Compound & Symmetry & Case & Functional & Result & experimental value \\
\hline
MgLu₂GeO₆ & R3, no. 146 & +2.4% biaxial strain in the (0001) plane, other dimensions held & r²SCAN & lowest optical phonon frequency at Γ (imaginary shown as negative) 118.6 1/cm; average high-frequency dielectric constant 3.874; long-wavelength index of refraction (isotropic average) 1.968; birefringence (ne − no) -0.051 & - \\
BaMg₂AsBi & P3m1, no. 156 & - & r²SCAN & lowest optical phonon frequency at Γ (imaginary shown as negative) 69.29 1/cm; isotropic average of the lattice thermal conductivity tensor at 300 K 3.436 W m⁻¹ K⁻¹; phonon thermal conductivity perpendicular to the c-axis at 300 K 3.639 W m⁻¹ K⁻¹; c-axis phonon thermal conductivity κph at T = 300 K 3.029 W m⁻¹ K⁻¹; average κL at 300 K (isotopically pure) 3.457 W m⁻¹ K⁻¹ & - \\
reidite (ZrSiO4) & I41/a & +2.4% biaxial strain in the (001) plane & LDA & lowest optical phonon frequency at Γ (imaginary shown as negative) 201.3 1/cm & - \\
Mg4STe3 & Cm & - & r²SCAN & lowest optical phonon frequency at Γ (imaginary shown as negative) 45.22 1/cm; average high-frequency dielectric constant 4.771; long-wavelength index of refraction (isotropic average) 2.184 & - \\
CaSiF₆ & Fm-3m, no. 225 & - & r2SCAN+D4 & lowest optical phonon frequency at Γ (imaginary shown as negative) -41.38 1/cm; average high-frequency dielectric constant 1.787; long-wavelength index of refraction (isotropic average) 1.337; birefringence (ne − no) 0.000 & - \\
KSnH & Ama2, no. 40 & -1% biaxial strain in the (001) plane & LDA & lowest optical phonon frequency at Γ (imaginary shown as negative) 46.10 1/cm & - \\
Cs2NaInCl6 & Fm-3m & - & GGA-PBEsol & lowest optical phonon frequency at Γ (imaginary shown as negative) 24.03 1/cm & - \\
BaCl₄ & P-1, no. 2 & - & r²SCAN & lowest optical phonon frequency at Γ (imaginary shown as negative) 46.05 1/cm; average high-frequency dielectric constant 3.505; long-wavelength index of refraction (isotropic average) 1.872 & - \\
CaZrPt₂Al & I-4m2, no. 119 & - & GGA-PBEsol & lowest optical phonon frequency at Γ (imaginary shown as negative) 89.99 1/cm; 300 K lattice-scattering resistivity in the basal plane 53.21 μΩ·cm; phonon-limited resistivity along the c axis at 300 K 65.03 μΩ·cm; electron-phonon interaction constant lambda 0.557; electronic MFP λe (T = 300 K) 3.107 nm & - \\
Ba₄BiTe₂I & I4/mmm, no. 139 & - & r²SCAN & lowest optical phonon frequency at Γ (imaginary shown as negative) 39.05 1/cm & - \\
Cs₂MoO₂S₂ & C2/c, no. 15 & - & r²SCAN & lowest optical phonon frequency at Γ (imaginary shown as negative) 26.43 1/cm; average high-frequency dielectric constant 3.188; long-wavelength index of refraction (isotropic average) 1.786 & - \\
Si₅GeSn₄ & I-4m2, no. 119 & at 2 GPa & HSE & lowest optical phonon frequency at Γ (imaginary shown as negative) 59.76 1/cm & - \\
Sc₂CuGa₃ & P3m1, no. 156 & - & GGA-PBEsol & lowest optical phonon frequency at Γ (imaginary shown as negative) 120.2 1/cm & - \\
CaMgAgY & F-43m, no. 216 & +3.6% uniaxial strain along [110] & PET-OMat-S (machine-learned potential) & lowest optical phonon frequency at Γ (imaginary shown as negative) 54.54 1/cm & - \\
fluorite-type NiSi₂ & - & +2% biaxial strain in the (001) plane & GGA-PBEsol & lowest optical phonon frequency at Γ (imaginary shown as negative) 298.2 1/cm; 300 K lattice-scattering resistivity in the basal plane 10.53 μΩ·cm; phonon-limited resistivity along the c axis at 300 K 11.71 μΩ·cm; electron-phonon interaction constant lambda 0.271; electronic MFP λe (T = 300 K) 13.37 nm & unstrained NiSi2 (Fm-3m): resistivity 50 μΩ cm, resistivity 50 μΩ cm (approximate value, silicide formed at 750 C) \\
Al₅P₃Se₃ & Pmm2, no. 25 & - & r²SCAN & lowest optical phonon frequency at Γ (imaginary shown as negative) 56.50 1/cm; isotropic average of the lattice thermal conductivity tensor at 300 K 16.08 W m⁻¹ K⁻¹; average κL at 300 K (isotopically pure) 17.10 W m⁻¹ K⁻¹ & - \\